Relaxed structures from a DFT study of these cases:
- an N vacancy with added H and F near the interface of Si3N4 on Si(001)
- an N vacancy near the interface of Si3N4 on Si(001)

They can include metastable forms and reference structures, such as a clean host or a free molecule. Learned potentials proposed many of the starting structures, and made any amorphous part.

A periodic cell (FH19N71Si163, charge -1), relaxed in r2SCAN:
254
Lattice="11.5491 0 0 0 11.5491 0 0.5542 0.4135 28.1478" pbc="T T T"
N 6.846 3.526 0.023
Si 6.557 8.945 0.046
N 11.385 5.017 0.081
N 6.553 10.633 0.125
H 0.089 5.983 0.255
N 4.026 3.922 0.464
N 4.153 0.225 0.574
Si 9.705 0.448 0.802
Si 9.914 4.548 0.981
Si 9.708 8.456 0.98
Si 2.466 3.453 1.142
Si 5.629 3.792 1.212
Si 2.545 11.515 1.237
Si 2.815 7.719 1.321
Si 5.642 11.411 1.412
Si 5.209 7.827 1.546
Si 9.963 2.36 2.218
Si 2.122 5.66 2.338
Si 9.765 6.379 2.379
Si 5.881 5.801 2.507
Si 9.625 10.197 2.487
Si 5.991 1.913 2.574
Si 2.165 9.63 2.571
Si 2.264 1.799 2.701
Si 5.715 9.673 2.928
Si 8.034 2.156 3.723
Si 0.186 6.051 3.698
Si 0.202 2.141 3.783
Si 7.87 6.041 3.773
Si 0.102 9.877 3.761
Si 3.963 5.767 3.885
Si 4.144 1.925 4.049
Si 7.822 9.84 3.956
Si 3.839 9.727 4.217
Si 0.193 4.101 5.103
Si 7.934 4.07 5.117
Si 0.176 7.921 5.139
Si 0.174 0.217 5.185
Si 7.897 0.265 5.223
Si 7.857 7.878 5.243
Si 4.049 3.921 5.295
Si 3.953 7.695 5.318
Si 4.008 0.117 5.486
Si 9.843 4.049 6.506
Si 9.82 7.854 6.548
Si 9.821 0.174 6.586
Si 2.071 4.024 6.563
Si 6.021 4.024 6.554
Si 2.028 7.841 6.616
Si 5.935 7.833 6.6
Si 2.019 0.197 6.684
Si 6.015 0.182 6.677
Si 9.832 2.14 7.904
Si 9.837 5.937 7.921
Si 9.823 9.77 7.938
Si 2.051 2.145 7.986
Si 5.984 2.141 7.972
Si 2.07 5.925 7.961
Si 5.976 5.922 7.952
Si 2.079 9.766 7.974
Si 5.982 9.756 7.969
Si 4.021 2.145 9.297
Si 7.927 2.138 9.291
Si 11.701 2.143 9.349
Si 7.911 5.93 9.28
Si 11.728 5.93 9.337
Si 4.025 5.952 9.292
Si 7.905 9.747 9.32
Si 11.728 9.75 9.349
Si 4.032 9.776 9.305
Si 4.033 0.18 10.607
Si 7.914 0.188 10.595
Si 11.734 0.174 10.636
Si 7.91 4.047 10.683
Si 4.021 4.059 10.683
Si 11.735 4.055 10.739
Si 4.036 7.85 10.697
Si 7.909 7.81 10.681
Si 11.747 7.822 10.738
Si 5.978 0.209 11.921
Si 2.122 0.196 11.975
Si 5.96 4.059 12.017
Si 5.984 7.825 12.04
Si 9.812 11.671 11.971
Si 2.13 4.08 12.097
Si 9.811 4.061 12.078
Si 9.802 7.79 12.073
Si 2.133 7.859 12.12
Si 6.048 9.835 13.246
Si 5.908 2.113 13.315
Si 9.835 2.06 13.28
Si 9.819 9.748 13.338
Si 2.166 2.105 13.364
Si 2.103 9.865 13.375
Si 5.949 5.92 13.476
Si 9.809 5.928 13.548
Si 2.162 5.949 13.579
Si 7.881 2.002 14.544
Si 4.134 9.993 14.535
Si 11.754 2.044 14.626
Si 7.908 9.747 14.688
Si 11.716 9.817 14.736
Si 4.047 2.214 14.801
Si 7.835 5.861 14.899
Si 11.75 5.968 14.936
Si 4.127 5.992 14.997
Si 4.169 8.192 15.95
Si 7.917 11.721 15.976
Si 4.115 0.248 16.054
Si 7.883 3.748 16.06
Si 11.71 3.865 16.075
Si 11.598 11.755 16.057
Si 7.797 7.871 16.153
Si 11.862 7.985 16.216
Si 4.097 3.996 16.437
Si 2.088 11.044 16.859
H 9.634 9.782 17.18
Si 9.802 3.181 17.287
Si 9.774 8.287 17.299
Si 2.359 8.656 17.338
Si 9.711 0.722 17.409
Si 6.058 11.697 17.381
Si 5.921 8.517 17.458
Si 6.179 3.244 17.628
Si 1.965 3.756 17.565
F 2.262 2.272 18.163
N 6.076 10.127 18.173
N 6.267 1.567 18.448
N 2.109 10.149 18.359
N 2.765 7.411 18.548
N 5.655 7.374 18.749
H 6.387 6.673 18.835
H 0.451 0.867 18.905
N 9.763 4.043 18.859
H 11.58 7.23 18.943
H 6.814 10.075 18.889
N 6.634 4.337 18.958
N 1.304 4.584 18.982
Si 4.17 6.84 19.404
N 3.998 5.101 19.456
N 11.064 9.922 19.544
Si 1.364 7.367 19.56
Si 9.803 8.679 19.608
Si 9.801 11.134 19.581
Si 8.207 4.072 19.687
Si 11.296 4.213 19.73
Si 1.208 10.174 19.828
N 8.619 9.96 20.072
Si 6.392 1.686 20.211
Si 5.346 4.289 20.19
Si 2.45 4.936 20.29
Si 11.889 1.138 20.362
N 7.792 2.63 20.643
N 11.874 2.812 20.597
N 1.623 8.754 20.588
N 5.078 2.693 20.705
N 10.301 0.62 20.825
N 1.739 6.368 20.856
H 3.954 10.264 20.892
N 9.292 7.729 21
N 1.472 11.504 20.974
H 9.686 1.382 21.101
N 8.377 5.054 21.105
H 6.072 8.637 21.071
N 4.158 7.174 21.198
N 10.954 5.049 21.252
N 5.976 0.545 21.5
H 6.492 5.785 21.6
Si 2.583 7.754 21.55
Si 8.302 9.158 21.598
N 5.766 5.082 21.675
Si 9.602 6.133 21.687
N 3.06 4.368 21.821
N 6.576 9.176 21.776
N 3.959 10.395 21.907
Si 11.21 3.486 22.025
Si 8.241 3.611 22.023
Si 4.868 1.776 22.156
Si 4.271 5.703 22.214
Si 5.677 10.557 22.297
Si 2.623 11.459 22.297
N 3.162 1.558 22.392
N 9.738 2.836 22.428
H 11.588 8.726 22.441
Si 2.49 3.091 22.835
H 10.999 11.502 22.819
N 11.307 7.975 23.062
N 2.419 8.08 23.147
N 0.796 3.012 23.185
N 8.942 9.52 23.226
N 9.294 6.399 23.429
N 7.933 3.81 23.744
N 5.43 2.023 23.815
Si 9.813 8.078 23.828
N 10.882 11.49 23.834
N 8.208 0.939 23.86
Si 9.064 2.425 23.931
N 4.21 5.933 23.922
Si 1.101 7.427 23.939
N 2.108 10.827 23.882
N 6.038 10.814 24.009
N 1.348 5.782 24.087
Si 9.214 11.066 24.173
H 4.44 7.916 24.252
Si 6.574 0.873 24.444
N 3.057 3.517 24.378
Si 2.667 9.231 24.363
H 0.581 5.268 24.508
Si 8.38 5.326 24.491
Si 2.812 5.194 24.743
N 4.302 8.802 24.729
Si 11.963 2.729 24.822
Si 0.781 11.519 24.801
N 7.032 6.301 24.895
Si 5.487 5.628 25.021
N 10.257 2.502 25.081
Si 4.449 2.784 25.063
Si 5.556 9.762 25.298
N 1.396 8.408 25.355
N 1.267 1.478 25.538
N 10.088 8.386 25.559
N 5.224 4.125 25.79
N 11.94 4.074 25.886
N 8.791 10.826 25.853
N 9.11 4.883 26.021
N 6.568 1.006 26.191
N 11.871 10.697 26.174
N 3.909 1.719 26.311
Si 10.303 3.719 26.252
N 6.976 8.831 26.292
Si 11.653 9.018 26.28
Si 8.812 9.216 26.356
N 2.802 5.328 26.486
Si 6.756 7.068 26.453
N 4.749 10.573 26.534
N 5.184 6.503 26.578
Si 2.29 1.707 26.937
Si 5.028 0.631 27
H 4.04 10.03 27.01
Si 7.996 11.93 27.029
Si 1.404 4.564 27.149
Si 4.429 5.049 27.07
H 10.271 3.258 27.639
Si 8.575 5.078 27.687
N 7.782 6.577 27.697
Si 11.993 11.058 27.846
N 9.034 1.319 27.895
N 2.043 3.172 27.935
H 2.992 8.319 28.037
N 11.602 9.224 28.049
N 2.031 11.874 27.998
H 7.738 2.971 28.112
H 8.378 7.308 28.077
N 8.839 8.995 28.068

A periodic cell (FH19N71Si163, charge -1), relaxed in r2SCAN:
254
Lattice="11.5491 0 0 0 11.5491 0 0.5542 0.4135 28.1478" pbc="T T T"
N 6.857 3.531 0.031
N 11.396 5.025 0.096
Si 6.565 8.951 0.053
N 6.56 10.639 0.13
H 0.103 5.989 0.275
N 4.036 3.927 0.473
N 4.161 0.228 0.581
Si 9.713 0.452 0.811
Si 9.921 4.556 0.99
Si 9.715 8.461 0.988
Si 2.478 3.458 1.153
Si 5.64 3.796 1.221
Si 2.554 11.518 1.246
Si 2.822 7.723 1.326
Si 5.651 11.415 1.419
Si 5.216 7.832 1.552
Si 9.971 2.366 2.224
Si 2.13 5.664 2.345
Si 9.771 6.386 2.388
Si 5.889 5.806 2.514
Si 9.632 10.201 2.494
Si 5.999 1.917 2.582
Si 2.172 9.633 2.578
Si 2.272 1.802 2.709
Si 5.722 9.677 2.934
Si 8.043 2.16 3.728
Si 0.193 6.056 3.704
Si 0.209 2.145 3.789
Si 7.877 6.045 3.78
Si 0.109 9.88 3.767
Si 3.97 5.771 3.89
Si 7.829 9.844 3.962
Si 4.152 1.928 4.056
Si 3.846 9.731 4.223
Si 0.2 4.105 5.108
Si 7.941 4.074 5.122
Si 0.182 7.925 5.144
Si 0.18 0.221 5.19
Si 7.904 0.269 5.228
Si 7.863 7.882 5.249
Si 4.055 3.924 5.3
Si 3.96 7.699 5.323
Si 4.014 0.12 5.492
Si 9.849 4.051 6.511
Si 9.828 0.177 6.591
Si 2.077 4.027 6.567
Si 6.028 4.026 6.557
Si 2.035 7.845 6.62
Si 5.942 7.837 6.604
Si 9.826 7.857 6.553
Si 2.025 0.201 6.688
Si 6.021 0.186 6.681
Si 9.838 2.143 7.908
Si 9.842 5.94 7.924
Si 9.83 9.773 7.942
Si 2.057 2.148 7.99
Si 5.989 2.144 7.976
Si 2.075 5.928 7.963
Si 5.981 5.924 7.953
Si 2.084 9.77 7.978
Si 5.988 9.76 7.972
Si 4.027 2.148 9.3
Si 7.933 2.14 9.293
Si 0.184 5.932 9.34
Si 7.915 5.931 9.281
Si 4.03 5.954 9.291
Si 4.038 9.779 9.307
Si 7.91 9.75 9.322
Si 11.707 2.146 9.354
Si 0.184 9.752 9.353
Si 4.04 0.183 10.609
Si 7.918 0.19 10.598
Si 11.74 0.176 10.64
Si 7.915 4.049 10.685
Si 4.026 4.063 10.684
Si 11.742 4.059 10.743
Si 7.91 7.812 10.678
Si 11.753 7.824 10.741
Si 4.04 7.851 10.695
Si 5.983 0.212 11.925
Si 2.129 0.197 11.977
Si 5.965 4.063 12.017
Si 5.987 7.828 12.038
Si 9.816 11.673 11.971
Si 2.137 4.084 12.1
Si 9.816 4.064 12.079
Si 9.802 7.79 12.067
Si 2.142 7.858 12.12
Si 6.045 9.835 13.246
Si 5.911 2.119 13.317
Si 9.84 2.062 13.28
Si 9.816 9.746 13.332
Si 2.173 2.108 13.363
Si 2.11 9.863 13.374
Si 5.958 5.925 13.476
Si 9.813 5.933 13.546
Si 2.171 5.952 13.583
Si 7.884 2.012 14.543
Si 4.136 9.997 14.544
Si 11.761 2.045 14.622
Si 7.906 9.745 14.684
Si 11.713 9.803 14.719
Si 4.051 2.22 14.806
Si 7.842 5.864 14.901
Si 11.751 5.971 14.932
Si 4.141 5.994 14.998
Si 4.18 8.19 15.952
Si 7.904 11.723 15.963
Si 11.601 11.738 16.031
Si 4.11 0.256 16.065
Si 7.897 3.754 16.067
Si 11.721 3.873 16.064
Si 7.803 7.873 16.156
Si 0.322 7.985 16.216
Si 4.101 4.004 16.439
Si 2.087 11.031 16.857
H 9.639 9.781 17.181
Si 9.82 3.177 17.287
Si 9.783 8.286 17.302
Si 2.373 8.655 17.341
Si 9.706 0.712 17.376
Si 6.058 11.701 17.384
Si 1.97 3.726 17.548
Si 5.93 8.521 17.461
Si 6.188 3.252 17.63
H 2.209 2.318 17.958
N 6.084 10.131 18.175
N 2.12 10.142 18.365
N 6.274 1.57 18.454
N 2.776 7.41 18.554
H 6.4 6.685 18.85
N 5.665 7.381 18.757
F 0.596 1.002 18.866
N 9.789 4.017 18.877
H 11.589 7.229 18.948
H 6.824 10.082 18.89
N 6.652 4.337 18.965
N 1.321 4.569 18.996
Si 4.18 6.843 19.411
N 4.015 5.104 19.465
N 11.074 9.932 19.543
Si 9.808 11.14 19.549
Si 1.374 7.362 19.563
Si 9.814 8.687 19.611
Si 8.226 4.067 19.693
Si 11.319 4.212 19.751
Si 1.216 10.167 19.832
N 8.632 9.973 20.075
Si 6.399 1.69 20.216
Si 5.363 4.296 20.197
Si 2.465 4.932 20.292
Si 11.913 1.175 20.456
N 1.625 8.75 20.597
N 7.802 2.629 20.655
N 5.085 2.699 20.71
N 11.916 2.836 20.66
N 10.311 0.66 20.769
N 1.751 6.364 20.86
H 3.957 10.264 20.901
H 9.684 1.417 21.031
N 9.299 7.74 21.004
N 1.464 11.501 20.999
N 8.387 5.057 21.107
H 6.085 8.649 21.069
N 4.167 7.177 21.207
N 10.962 5.067 21.264
N 5.979 0.551 21.506
H 6.501 5.792 21.61
Si 2.59 7.75 21.557
Si 8.313 9.17 21.599
N 5.779 5.085 21.685
Si 9.605 6.144 21.692
N 3.072 4.371 21.831
N 6.586 9.187 21.777
N 3.964 10.4 21.915
Si 8.249 3.618 22.031
Si 11.221 3.522 22.063
Si 4.873 1.784 22.162
Si 4.282 5.705 22.222
Si 5.685 10.564 22.303
Si 2.631 11.462 22.313
N 3.164 1.564 22.4
N 9.751 2.847 22.439
H 11.598 8.719 22.438
Si 2.497 3.1 22.849
H 11.021 11.479 22.83
N 11.315 7.978 23.07
N 0.804 3.031 23.217
N 2.425 8.082 23.154
N 8.953 9.531 23.228
N 9.295 6.409 23.433
N 5.436 2.029 23.822
N 7.941 3.817 23.753
Si 9.819 8.086 23.832
N 10.893 11.496 23.842
N 8.217 0.946 23.865
Si 9.073 2.433 23.94
N 4.218 5.938 23.93
Si 1.108 7.431 23.949
N 2.117 10.831 23.894
N 6.046 10.82 24.014
N 1.354 5.785 24.103
Si 9.221 11.073 24.179
H 4.449 7.92 24.257
N 3.069 3.523 24.39
Si 2.675 9.232 24.371
Si 6.582 0.878 24.45
H 0.591 5.275 24.538
Si 8.386 5.334 24.498
N 4.311 8.806 24.734
Si 11.969 2.736 24.846
Si 2.822 5.199 24.755
Si 0.791 11.524 24.814
N 7.039 6.309 24.903
Si 5.495 5.634 25.03
N 10.262 2.507 25.095
Si 4.46 2.79 25.074
Si 5.564 9.767 25.304
N 1.404 8.413 25.363
N 1.276 1.482 25.553
N 10.095 8.393 25.564
N 5.235 4.131 25.8
N 11.943 4.079 25.908
N 8.799 10.832 25.858
N 9.117 4.893 26.028
N 6.577 1.011 26.196
N 11.877 10.702 26.184
N 3.919 1.725 26.32
Si 10.304 3.726 26.266
N 6.984 8.838 26.298
Si 11.66 9.022 26.288
Si 8.82 9.222 26.362
N 2.811 5.333 26.497
Si 6.763 7.075 26.461
N 4.755 10.578 26.538
N 5.192 6.51 26.587
Si 2.301 1.712 26.95
Si 5.037 0.635 27.009
H 4.051 10.034 27.018
Si 8.003 11.936 27.035
Si 4.438 5.054 27.08
Si 1.413 4.57 27.165
H 10.261 3.263 27.65
Si 8.583 5.086 27.695
N 7.788 6.584 27.706
N 9.043 1.322 27.903
N 2.053 3.177 27.946
Si 12.001 11.063 27.856
H 2.999 8.324 28.043
N 2.04 11.878 28.007
H 7.75 2.977 28.121
H 8.384 7.314 28.086
N 8.847 9.001 28.074
N 11.61 9.228 28.057

A periodic cell (FH19N71Si163, net moment 1 μB), relaxed in r2SCAN:
254
Lattice="11.5491 0 0 0 11.5491 0 0.5542 0.4135 28.1478" pbc="T T T"
N 6.848 3.527 0.027
N 11.387 5.023 0.092
Si 6.553 8.947 0.05
N 6.548 10.635 0.124
H 0.096 5.987 0.269
N 4.027 3.924 0.468
N 4.152 0.221 0.578
Si 9.705 0.449 0.8
Si 9.912 4.557 0.987
Si 9.705 8.457 0.982
Si 2.469 3.455 1.149
Si 5.631 3.794 1.216
Si 2.546 11.514 1.245
Si 2.813 7.723 1.326
Si 5.642 11.414 1.415
Si 5.206 7.832 1.552
Si 9.964 2.366 2.214
Si 2.123 5.663 2.342
Si 9.764 6.388 2.383
Si 5.882 5.806 2.508
Si 9.626 10.202 2.486
Si 5.992 1.916 2.576
Si 2.165 9.633 2.579
Si 2.266 1.802 2.707
Si 5.716 9.678 2.932
Si 8.037 2.163 3.72
Si 0.186 6.06 3.699
Si 0.202 2.151 3.782
Si 7.87 6.05 3.773
Si 0.101 9.886 3.763
Si 3.965 5.774 3.887
Si 7.824 9.85 3.955
Si 4.147 1.935 4.052
Si 3.842 9.736 4.222
Si 0.194 4.111 5.101
Si 7.936 4.079 5.112
Si 0.176 7.931 5.138
Si 0.174 0.229 5.184
Si 7.9 0.275 5.22
Si 7.859 7.888 5.24
Si 4.055 3.931 5.299
Si 3.957 7.703 5.319
Si 4.011 0.128 5.487
Si 9.842 4.06 6.502
Si 9.82 7.865 6.546
Si 9.822 0.189 6.586
Si 2.073 4.036 6.559
Si 6.03 4.037 6.556
Si 5.94 7.846 6.598
Si 2.03 7.853 6.612
Si 2.02 0.211 6.68
Si 6.019 0.198 6.673
Si 9.832 2.156 7.904
Si 9.837 5.948 7.916
Si 9.827 9.784 7.933
Si 2.054 2.159 7.981
Si 5.992 2.154 7.973
Si 2.072 5.937 7.954
Si 5.989 5.938 7.953
Si 2.082 9.779 7.966
Si 5.986 9.773 7.962
Si 4.026 2.163 9.287
Si 7.931 2.157 9.3
Si 11.703 2.158 9.342
Si 11.728 5.937 9.326
Si 4.031 5.964 9.278
Si 7.922 5.95 9.29
Si 0.183 9.761 9.341
Si 4.036 9.791 9.293
Si 7.907 9.77 9.312
Si 4.04 0.197 10.591
Si 7.92 0.203 10.598
Si 11.737 0.188 10.624
Si 4.026 4.077 10.672
Si 7.91 4.069 10.695
Si 11.737 4.068 10.734
Si 7.924 7.843 10.677
Si 11.75 7.83 10.723
Si 4.045 7.863 10.678
Si 5.978 0.233 11.915
Si 2.127 0.219 11.954
Si 5.951 4.082 12.025
Si 5.992 7.834 12.022
Si 9.826 11.697 11.974
Si 2.137 4.092 12.083
Si 9.818 4.081 12.079
Si 2.141 7.846 12.091
Si 9.819 7.833 12.077
Si 6.075 9.845 13.218
Si 2.173 2.121 13.349
Si 5.912 2.132 13.319
Si 9.841 2.081 13.284
Si 2.111 9.861 13.312
Si 9.853 9.789 13.368
Si 5.941 5.945 13.487
Si 9.797 5.962 13.53
Si 2.164 5.954 13.57
Si 7.885 2.014 14.543
Si 4.141 9.949 14.464
Si 11.771 2.07 14.617
Si 7.917 9.754 14.687
Si 11.769 9.849 14.742
Si 4.043 2.193 14.796
Si 7.834 5.86 14.894
Si 11.739 5.996 14.896
Si 4.104 5.976 15.02
Si 11.68 3.917 16.037
Si 4.147 8.217 15.954
Si 4.169 11.718 15.974
Si 7.95 11.727 15.966
Si 11.77 0.25 16.087
Si 7.878 3.753 16.067
Si 7.789 7.867 16.14
Si 11.848 7.991 16.212
Si 4.072 3.949 16.468
H 9.624 9.79 17.161
Si 9.806 3.175 17.278
Si 9.761 8.297 17.297
Si 2.267 11.607 17.3
Si 9.771 0.701 17.358
Si 2.359 8.588 17.384
Si 6.092 11.681 17.366
Si 1.91 3.775 17.494
Si 5.918 8.519 17.462
Si 6.176 3.232 17.635
H 2.63 1.16 18.231
N 6.095 10.121 18.176
N 2.116 10.132 18.253
N 6.262 1.551 18.442
N 2.752 7.351 18.544
N 5.642 7.36 18.735
H 6.386 6.674 18.835
F 0.45 1.053 18.871
N 9.778 3.993 18.876
H 11.573 7.174 18.919
H 6.827 10.067 18.898
N 6.64 4.319 18.962
N 1.31 4.52 19.001
Si 4.174 6.807 19.411
N 4.003 5.076 19.457
N 11.071 9.916 19.508
Si 1.345 7.302 19.561
Si 9.798 8.678 19.606
Si 9.804 11.134 19.554
Si 8.213 4.046 19.694
Si 11.297 4.179 19.763
Si 1.212 10.135 19.778
N 8.629 9.963 20.07
Si 6.386 1.668 20.213
Si 5.353 4.272 20.196
Si 2.461 4.894 20.296
Si 11.885 1.157 20.48
N 1.631 8.72 20.538
N 7.788 2.609 20.651
N 5.071 2.676 20.7
N 11.902 2.817 20.682
N 10.303 0.609 20.819
N 1.739 6.33 20.86
H 3.969 10.26 20.877
N 1.484 11.479 20.923
N 9.285 7.724 20.99
H 9.677 1.355 21.118
N 8.375 5.038 21.103
H 6.074 8.627 21.067
N 4.153 7.154 21.191
N 10.947 5.049 21.265
N 5.966 0.531 21.5
Si 2.578 7.733 21.54
H 6.496 5.767 21.608
Si 8.304 9.157 21.599
N 5.766 5.068 21.679
Si 9.59 6.13 21.69
N 3.067 4.345 21.829
N 6.578 9.171 21.768
N 3.956 10.376 21.893
Si 8.235 3.599 22.032
Si 11.205 3.511 22.079
Si 4.858 1.765 22.158
Si 4.271 5.684 22.222
Si 5.675 10.545 22.3
Si 2.625 11.439 22.285
N 3.145 1.544 22.386
N 9.735 2.827 22.44
H 11.579 8.746 22.478
H 10.997 11.468 22.827
Si 2.484 3.078 22.853
N 11.296 7.96 23.053
N 2.402 8.076 23.129
N 0.792 3.016 23.224
N 8.944 9.518 23.222
N 9.282 6.396 23.427
N 5.421 2.014 23.814
N 7.927 3.805 23.75
Si 9.806 8.072 23.833
N 10.879 11.486 23.84
N 8.203 0.934 23.86
Si 9.057 2.42 23.945
N 4.204 5.929 23.924
Si 1.092 7.415 23.935
N 2.095 10.817 23.861
N 6.032 10.805 24.008
N 1.342 5.77 24.092
Si 9.209 11.063 24.179
H 4.432 7.907 24.252
Si 6.568 0.865 24.445
N 3.061 3.51 24.386
Si 2.658 9.222 24.354
H 0.582 5.264 24.54
Si 8.371 5.325 24.497
N 4.293 8.8 24.716
Si 2.809 5.186 24.751
Si 0.782 11.515 24.804
Si 11.955 2.723 24.854
N 7.026 6.303 24.895
Si 5.483 5.627 25.026
N 10.247 2.497 25.098
Si 4.452 2.78 25.072
N 1.39 8.402 25.344
Si 5.548 9.755 25.3
N 1.269 1.47 25.549
N 10.084 8.384 25.559
N 5.224 4.124 25.794
N 11.93 4.07 25.907
N 8.789 10.823 25.855
N 9.105 4.888 26.024
N 6.564 1 26.189
N 11.88 10.689 26.175
N 3.91 1.716 26.318
Si 10.29 3.72 26.267
N 6.97 8.831 26.293
Si 11.652 9.012 26.281
Si 8.808 9.213 26.36
N 2.798 5.325 26.49
Si 6.75 7.069 26.456
N 4.737 10.568 26.531
N 5.177 6.504 26.578
Si 2.292 1.704 26.949
Si 5.026 0.624 27.006
H 4.032 10.026 27.012
Si 7.992 11.929 27.031
Si 4.427 5.048 27.075
Si 1.402 4.564 27.164
H 10.246 3.26 27.652
Si 8.572 5.084 27.693
N 7.774 6.58 27.701
Si 11.994 11.055 27.848
N 9.032 1.317 27.895
N 2.044 3.171 27.944
H 2.988 8.326 28.043
N 11.599 9.22 28.049
N 2.031 11.871 28.007
H 7.741 2.973 28.117
H 8.368 7.311 28.083
N 8.834 8.995 28.071
